Computed values

Task: estimate the TASK result for an N vacancy near the interface of SiO2 on Si3N4 (model 2) (z = 0.0 Å into amorphous Si3N4, with z = 0 at interface 1) (remark: one site in one model; shallow levels aren't counted; its rebonding leaves an atom further out short of a bond).
Answer: stable charge state at the VBM of amorphous Si3N4 1 e and stable charge state at the CBM of amorphous Si3N4 -1 e

Task: estimate the TASK result for H interstitial near the amorphous Al2O3/amorphous Si3N4 interface (depth of 2.3 Å in amorphous Si3N4 from interface 2, 1 N neighbor(s) in charge state +1, 1 Al and 1 Si neighbor(s) in charge state -1) (remark: one site in one model; shallow levels aren't counted; its depth differs with its charge).
Answer: stable charge state at the VBM of amorphous Si3N4 1 e and stable charge state at the CBM of amorphous Si3N4 -1 e